{"formula": "tetragonal Sn2CaSb", "sg": "P4/mmm", "case": "(001)-plane biaxial strain: -3%", "xc": "DFT-PBEsol", "remark": "doubtful", "mean Fermi velocity ⟨v_F⟩ [10⁵ m/s]": 7.852, "energy relative to the unstrained structure [meV/atom]": 14.75}
{"formula": "orthorhombic In2AuAg", "sg": "Amm2", "case": "lattice fixed to that of AgZnIn2", "xc": "WC", "remark": "doubtful", "mean Fermi velocity ⟨v_F⟩ [10⁵ m/s]": 11.20}
{"formula": "orthorhombic Au2InSb", "sg": "Pmmm", "xc": "DFT-r2SCAN", "mean Fermi velocity ⟨v_F⟩ [10⁵ m/s]": 10.63}
{"formula": "tetragonal RhTi2", "sg": "I4/mmm", "case": "-3.6% (001) biaxial strain, out-of-plane dimension fixed", "xc": "SG4", "mean Fermi velocity ⟨v_F⟩ [10⁵ m/s]": 4.922, "energy relative to the unstrained structure [meV/atom]": 58.87, "mean in-plane stress (negative in compression) [GPa]": -18.02}
{"formula": "tetragonal ZnTi2La", "sg": "P4/mmm", "case": "lattice fixed to that of LaSc2Zn", "xc": "AM05", "mean Fermi velocity ⟨v_F⟩ [10⁵ m/s]": 1.989}
{"formula": "HfZr3", "sg": "Pmm2", "xc": "sX-LDA", "remark": "doubtful", "mean Fermi velocity ⟨v_F⟩ [10⁵ m/s]": 3.822}
{"formula": "hexagonal scandium polonide", "sg": "P63/mmc", "xc": "optB88-vdW", "remark": "doubtful", "mean Fermi velocity ⟨v_F⟩ [10⁵ m/s]": 2.166}
{"formula": "tetragonal Zr3Mg", "sg": "I4/mmm", "case": "(001)-plane biaxial strain: +1.5%", "xc": "DFT-PBEsol", "remark": "doubtful", "mean Fermi velocity ⟨v_F⟩ [10⁵ m/s]": 2.458}
{"formula": "cubic InAu2Y", "sg": "Fm-3m", "case": "lattice fixed to that of ZrAu2In", "xc": "DFT-PBEsol", "remark": "doubtful", "mean Fermi velocity ⟨v_F⟩ [10⁵ m/s]": 8.452}
{"formula": "NiAs-type titanium(II) selenide", "case": "(11-20)-plane biaxial strain: +2%", "xc": "DFT (LDA)", "remark": "doubtful", "mean Fermi velocity ⟨v_F⟩ [10⁵ m/s]": 2.318}
{"formula": "trigonal CV2", "sg": "P-3m1", "xc": "MS-B86bl", "remark": "doubtful", "mean Fermi velocity ⟨v_F⟩ [10⁵ m/s]": 2.261}
{"formula": "tetragonal InZrMg2", "sg": "P4/mmm", "xc": "LDA (VWN)", "remark": "doubtful", "mean Fermi velocity ⟨v_F⟩ [10⁵ m/s]": 4.065}
{"formula": "hexagonal yttrium(II) oxide", "sg": "P63/mmc", "xc": "optB86b-vdW", "remark": "doubtful", "mean Fermi velocity ⟨v_F⟩ [10⁵ m/s]": 3.638}
{"formula": "MoInZn2", "sg": "P4/mmm", "xc": "r2SCAN+SOC", "remark": "doubtful", "mean Fermi velocity ⟨v_F⟩ [10⁵ m/s]": 5.861}
{"formula": "cubic GaIn", "sg": "Fd-3m", "xc": "DFT-r2SCAN", "remark": "doubtful", "mean Fermi velocity ⟨v_F⟩ [10⁵ m/s]": 9.978}
{"formula": "BaGeSb", "sg": "P-6m2", "case": "on the lattice of BaGeAs", "xc": "HSE03", "remark": "doubtful", "mean Fermi velocity ⟨v_F⟩ [10⁵ m/s]": 6.811}
{"formula": "orthorhombic Rh2MoW", "sg": "Pmm2", "xc": "TM", "remark": "doubtful", "mean Fermi velocity ⟨v_F⟩ [10⁵ m/s]": 4.979}
{"formula": "rhombohedral silver indium ditelluride", "sg": "R-3m", "xc": "DFT-PBEsol", "mean Fermi velocity ⟨v_F⟩ [10⁵ m/s]": 6.858, "G_VRH [GPa]": 24.87, "polycrystalline Young's modulus (Hill) [GPa]": 65.85, "C11 [GPa]": 94.43, "C12 [GPa]": 42.87, "C13 [GPa]": 50.24}
{"formula": "tetragonal CuAg", "sg": "P4/nmm", "case": "lattice fixed to that of RhCu", "xc": "DFT-HSE06", "remark": "doubtful", "mean Fermi velocity ⟨v_F⟩ [10⁵ m/s]": 14.67}
{"formula": "rhombohedral Ni2LaGe", "sg": "R-3m", "xc": "WC", "mean Fermi velocity ⟨v_F⟩ [10⁵ m/s]": 4.059}
{"formula": "cubic Au3Ru", "sg": "Pm-3m", "xc": "HISS+SOC", "mean Fermi velocity ⟨v_F⟩ [10⁵ m/s]": 1.813}
{"formula": "cubic RhNbTaTi", "sg": "F-43m", "xc": "DFT-r2SCAN", "remark": "doubtful", "mean Fermi velocity ⟨v_F⟩ [10⁵ m/s]": 3.039}
{"formula": "tetragonal CuAgPt", "sg": "I4mm", "xc": "DFT-PBEsol", "remark": "doubtful", "mean Fermi velocity ⟨v_F⟩ [10⁵ m/s]": 7.906}
{"formula": "Ag2CuIn", "sg": "I4/mmm", "xc": "DFT-r2SCAN", "remark": "doubtful", "mean Fermi velocity ⟨v_F⟩ [10⁵ m/s]": 12.18}
{"formula": "AuSn", "sg": "P-6m2", "case": "on the lattice of AuAl", "xc": "DFT-r2SCAN", "remark": "doubtful", "mean Fermi velocity ⟨v_F⟩ [10⁵ m/s]": 9.859}
{"formula": "Sr2Y", "sg": "I4/mmm", "case": "on the lattice of Sr2Ca", "xc": "OFR2", "mean Fermi velocity ⟨v_F⟩ [10⁵ m/s]": 1.577}
{"formula": "Ni2CuGa", "sg": "P4/mmm", "case": "+6.75% shear strain between [110] and [001]", "xc": "WC", "remark": "doubtful", "mean Fermi velocity ⟨v_F⟩ [10⁵ m/s]": 3.827}
{"formula": "rhombohedral CuNiSr2", "sg": "R3m", "xc": "rSCAN", "remark": "doubtful", "mean Fermi velocity ⟨v_F⟩ [10⁵ m/s]": 4.053}
{"formula": "tetragonal ZnMoNb2", "sg": "P4/mmm", "case": "-0.75% strain applied along the [110] axis", "xc": "PBEsol+SOC", "remark": "doubtful", "mean Fermi velocity ⟨v_F⟩ [10⁵ m/s]": 3.969}
{"formula": "tetragonal SnInRu2", "sg": "P4/mmm", "xc": "DFT (LDA)", "remark": "doubtful", "mean Fermi velocity ⟨v_F⟩ [10⁵ m/s]": 4.827}
{"formula": "cubic W2MoTa", "sg": "Fm-3m", "case": "lattice fixed to that of TaNbW2", "xc": "DFT-HSE06", "remark": "doubtful", "mean Fermi velocity ⟨v_F⟩ [10⁵ m/s]": 9.048}
{"formula": "tetragonal InAgCa2", "sg": "P4/mmm", "xc": "optB88-vdW", "remark": "doubtful", "mean Fermi velocity ⟨v_F⟩ [10⁵ m/s]": 5.294}